Calculations on tetragonal Ag$_{4}$Ge$_{4}$LaLi [P4mm] with MACE-MPA-0 (machine-learned potential) (remark: without LO-TO splitting) yield a top zone-centre optical mode of 201 cm⁻¹.

Calculations on trigonal AsGaInSb [P3m1] with PBE+D3 (remark: without LO-TO splitting) yield a top zone-centre optical mode of 235 cm⁻¹.

Calculations on alpha-Ti [P63/mmc] (-0.5% biaxial strain in the (0001) plane) with DFT-PBEsol (remark: without LO-TO splitting) yield a top zone-centre optical mode of 193 cm⁻¹.

Calculations on YAlGa2N4 [Cm] with PET-OMAD-S (machine-learned potential) (remark: without LO-TO splitting) yield a top zone-centre optical mode of 678 cm⁻¹.

Calculations on trigonal GaGeHSr [P3m1] (+2% (10-10) biaxial strain) with DFT-PBEsol (remark: without LO-TO splitting) yield a top zone-centre optical mode of 1074 cm⁻¹.

With MACE-MPA-0 (machine-learned potential), we obtain for orthorhombic HfO$_{9}$Pb$_{3}$Ti$_{2}$ [Cmmm] (remark: without LO-TO splitting) a top zone-centre optical mode of 797 cm⁻¹.

With AM05, we obtain for half-Heusler LuNiSb [F-43m] (remark: without LO-TO splitting) a top zone-centre optical mode of 213 cm⁻¹.

With vdW-DF2, we obtain for cubic B$_{3}$InN$_{4}$ [P-43m] (remark: without LO-TO splitting) a top zone-centre optical mode of 943 cm⁻¹.